## unsupported 8-cation-layer (101) slab cleaved from ferroelectric o-ZrO2 (Pca21), polar axis c, with 1 × (Cl⁻ added on the positive face and H⁺ added on the negative face) per 37 Å² cell
HSE06 on r2SCAN+rVV10 geometries results
remark: this method missed its lab check; sensitive to the arrangement of H; the k-mesh can miss a band edge
ionisation energy (from the bulk band edge, polarization's positive face): 8.02 eV
ionisation energy (from the bulk band edge, polarization's negative face): 6.78 eV

## T-phase (P42/nmc) Hf0.5Zr0.5O2 (100) film with 8 layers of metal ions and vacuum on both sides, indexed on a 3.6 × 3.6 × 5.2 Å cell, Hf and Zr in alternate planes, at -3% biaxial strain, bare
one-shot HSE06 on r2SCAN+rVV10 orbitals and geometries results
remark: not checked against measurements; the film left that phase as it relaxed, and what it became depends on the search; the k-mesh can miss a band edge
ionisation energy (face with the higher vacuum level): 7.14 eV
ionisation energy (face with the lower vacuum level): 6.95 eV
electron affinity (face with the higher vacuum level): 2.40 eV
electron affinity (face with the lower vacuum level): 2.21 eV
calculated band gap (counting any surface states): 4.8 eV